DFT results

monoclinic TiZrTe<sub>4</sub> in P2/m
functional: r2SCAN+rVV10
remark: doubtful
mean density of states in a window of roughly ±0.2 eV centred on E<sub>F</sub>: 0.305 states/eV per atom

tetragonal Mn<sub>3</sub>Al<sub>2</sub>Hf in P4/mmm
functional: DFT-r2SCAN
mean density of states in a window of roughly ±0.2 eV centred on E<sub>F</sub>: 0.620 states/eV per atom
spin polarization around the Fermi energy: -31.94 %
max. atomic spin moment m<sub>s</sub>: 3.466 μB

tetragonal Ru<sub>2</sub>HfAs<sub>2</sub> in I4/mmm
functional: MS-PBEl
mean density of states in a window of roughly ±0.2 eV centred on E<sub>F</sub>: 0.376 states/eV per atom

rhombohedral ZnCo<sub>4</sub>V<sub>3</sub> in R-3m
functional: DFT-PBEsol
mean density of states in a window of roughly ±0.2 eV centred on E<sub>F</sub>: 0.848 states/eV per atom
spin polarization around the Fermi energy: 65.00 %
isotropic shear modulus μ (Hill approximation): 85.29 GPa
Hill Young's modulus E<sub>H</sub>: 226.8 GPa
single-crystal elastic constant C11: 353.4 GPa
single-crystal elastic constant C12: 163.8 GPa

trigonal Sc<sub>6</sub>O in P-31m
functional: DFT-r2SCAN
mean density of states in a window of roughly ±0.2 eV centred on E<sub>F</sub>: 1.440 states/eV per atom

orthorhombic NbTaHf<sub>2</sub>Ge<sub>2</sub> in Immm, +4.5% [001]/[010] shear strain
functional: DFT-r2SCAN
mean density of states in a window of roughly ±0.2 eV centred on E<sub>F</sub>: 0.417 states/eV per atom
energy relative to the unstrained structure: 9.588 meV/atom
shearing stress: 3.724 GPa

cubic PbPd<sub>2</sub>Mn in Fm-3m
functional: DFT-r2SCAN
mean density of states in a window of roughly ±0.2 eV centred on E<sub>F</sub>: 0.437 states/eV per atom
mean Fermi speed: 7.316 10⁵ m/s
spin polarization around the Fermi energy: 1.79 %
max. atomic spin moment m<sub>s</sub>: 4.375 μB

Y2Au2Ga in Cmmm
functional: DFT-r2SCAN
mean density of states in a window of roughly ±0.2 eV centred on E<sub>F</sub>: 0.522 states/eV per atom